Simulation summary

Sc₂Co₃Al, (101̄0)-oriented film, thickness t ≈ 9 Å (ordered-cell indices) by r2SCAN meta-GGA -> D(E) averaged from about 0.2 eV below to about 0.2 eV above EF 0.745 states/eV per atom, degree of spin polarisation around EF -23.54 %, maximum local spin moment 1.738 μ_B
TaPd (space group P4/nmm), (100) surface, 9.8 Å film by WC -> D(E) averaged from about 0.2 eV below to about 0.2 eV above EF 0.969 states/eV per atom
tetragonal V₂CrCo (space group P4/mmm, #123) by DFT (PBEsol) -> D(E) averaged from about 0.2 eV below to about 0.2 eV above EF 0.985 states/eV per atom, Fermi velocity averaged over the Fermi surface 2.320 10⁵ m/s, degree of spin polarisation around EF 30.32 %, VRH shear modulus G 79.66 GPa, Hill-averaged Young's modulus 214.6 GPa, elastic tensor component C11 383.4 GPa
orthorhombic Mg₂Y₃Au₃Zn (space group Amm2, #38) by DFT (PBEsol) -> D(E) averaged from about 0.2 eV below to about 0.2 eV above EF 0.709 states/eV per atom
monoclinic Zr₂S₃ (space group C2/m, #12), (010) facet, 16.1 Å slab by DFT (PBEsol) -> D(E) averaged from about 0.2 eV below to about 0.2 eV above EF 0.416 states/eV per atom
hexagonal LuAuSi (space group P6̄m2, #187) by HSE06 hybrid DFT -> D(E) averaged from about 0.2 eV below to about 0.2 eV above EF 0.137 states/eV per atom
TaNbMoMn (space group P4mm), (110) surface, 13.2 Å film by r2SCAN meta-GGA (remark: doubtful: the cells may be in different spin or electronic states, so their differences needn't come from the stated change) -> D(E) averaged from about 0.2 eV below to about 0.2 eV above EF 0.794 states/eV per atom
tetragonal ZrTiCu (space group I4mm, #107), (110) facet, 8.6 Å slab by DFT-LDA -> D(E) averaged from about 0.2 eV below to about 0.2 eV above EF 1.378 states/eV per atom
Cu8Al3 (space group C2/m), (100) surface, 4.0 Å film by HSE06 hybrid DFT (remark: doubtful) -> D(E) averaged from about 0.2 eV below to about 0.2 eV above EF 0.319 states/eV per atom
Sr2NiH5 (space group I4mm), (100) surface, 10.3 Å film by r2SCAN meta-GGA -> D(E) averaged from about 0.2 eV below to about 0.2 eV above EF 0.357 states/eV per atom
orthorhombic Ru₂AlP (space group Cmcm, #63), (100) facet, 7.7 Å slab by r2SCAN meta-GGA (remark: doubtful) -> D(E) averaged from about 0.2 eV below to about 0.2 eV above EF 0.393 states/eV per atom
rhombohedral CaMgSc₂Zn₄ (space group R3̄m, #166), (101̄0) facet, 5.4 Å slab by DFT (PBEsol) -> D(E) averaged from about 0.2 eV below to about 0.2 eV above EF 0.702 states/eV per atom
rhombohedral CoPt₂Al₄ (space group R3̄m, #166), (0001) facet, 6.8 Å slab by HSEsol+SOC (remark: doubtful: the average over energy may be far from the value at the Fermi level itself, and can even change the other way) -> D(E) averaged from about 0.2 eV below to about 0.2 eV above EF 0.180 states/eV per atom
tetragonal BaAuSn₃ (space group I4mm, #107) by DFT-LDA -> D(E) averaged from about 0.2 eV below to about 0.2 eV above EF 0.293 states/eV per atom
rhombohedral Ti₂PSe₂ (space group R3̄m, #166), 2D form, 3-layer slab by r2SCAN+rVV10 -> D(E) averaged from about 0.2 eV below to about 0.2 eV above EF 0.389 states/eV per atom
monoclinic AgCu₃Au₄Sn₄ (space group C2/m, #12), (010) facet, 19.6 Å slab by DFT (PBEsol) (remark: doubtful: the k-mesh, or the interpolation on it, may be too coarse) -> D(E) averaged from about 0.2 eV below to about 0.2 eV above EF 0.414 states/eV per atom
triclinic Nb₂AgF₁₂ (space group P1̄, #2), 2D form, 1L nanosheet by r2SCAN+D3(BJ) -> D(E) averaged from about 0.2 eV below to about 0.2 eV above EF 0.376 states/eV per atom
tetragonal CaPtCuGa₂ (space group I4̄m2, #119), (100) facet, 6.2 Å slab by r2SCAN+SOC -> D(E) averaged from about 0.2 eV below to about 0.2 eV above EF 0.461 states/eV per atom
BaMnCoP₂, (100)-oriented film, ca. 8 Å thick, outermost manganese exchanged for nickel by DFT (PBEsol) -> D(E) averaged from about 0.2 eV below to about 0.2 eV above EF 0.625 states/eV per atom, degree of spin polarisation around EF -24.57 %, maximum local spin moment 0.994 μ_B
hexagonal IrB₃ (space group P6₃/mmc, #194), (112̄0) facet, 7.3 Å slab by DFT-LDA -> D(E) averaged from about 0.2 eV below to about 0.2 eV above EF 0.452 states/eV per atom
ZrTiAg (space group P4/nmm) by r2SCAN meta-GGA -> D(E) averaged from about 0.2 eV below to about 0.2 eV above EF 0.767 states/eV per atom
AuCu3-type YTl₃ (space group Pm3̄m, #221), (111) facet, 8.1 Å slab by HSE06 hybrid DFT (remark: doubtful) -> D(E) averaged from about 0.2 eV below to about 0.2 eV above EF 0.490 states/eV per atom
tetragonal U₂Co₂Sn (space group P4/mbm, #127), (100) facet, 7.2 Å slab by optPBE-vdW -> D(E) averaged from about 0.2 eV below to about 0.2 eV above EF 1.866 states/eV per atom, degree of spin polarisation around EF 51.37 %, maximum local spin moment 2.431 μ_B
trigonal Ti₂NbRu₆Al₃ (space group P3̄m1, #164), (101̄0) facet, 11.1 Å slab by rev-vdW-DF2 -> D(E) averaged from about 0.2 eV below to about 0.2 eV above EF 0.459 states/eV per atom